La6AgGa [C2/m] by DFT (r2SCAN) (remark: doubtful: it relaxed to a cell whose proportions differ from the given one's by over 8%) -> DOS within ~0.4 eV of E_F 0.950 states/eV per atom
Sc2CoAs [Amm2, No. 38] by AM05 -> DOS within ~0.4 eV of E_F 0.771 states/eV per atom
Ca2Rh3NiGa4 [P-4m2], neutral Ga-on-Rh antisite (4-fold site), 30-atom cell by rMS-RPBEl -> DOS within ~0.4 eV of E_F 0.463 states/eV per atom
manganese aluminum [P4/mmm, No. 123], Sb on the Al site (Sb_Al), 1 in every 16 substituted by hybrid DFT (HSE06) -> DOS within ~0.4 eV of E_F 0.441 states/eV per atom, spin polarization around the Fermi energy -47.26 %, highest spin magnetic moment among all atomic sites 3.493 Bohr magnetons
Rh3NiZn4 [P4/mmm, No. 123], Au on the Rh site (Au_Rh) (8-fold site), 1 in every 12 substituted by hybrid DFT (HSE06) (remark: doubtful) -> DOS within ~0.4 eV of E_F 0.311 states/eV per atom
YPt9Ga2 [P4/mmm, No. 123], neutral H in an interstitial position (H_i), 24-atom supercell by DFT (r2SCAN) -> DOS within ~0.4 eV of E_F 0.485 states/eV per atom
Pd3Ag13 [Amm2, No. 38] by DFT (PBEsol) -> DOS within ~0.4 eV of E_F 0.261 states/eV per atom
In5GaP2Sb4 [Cm, No. 8] by r2SCAN+SOC -> DOS within ~0.4 eV of E_F 0.037 states/eV per atom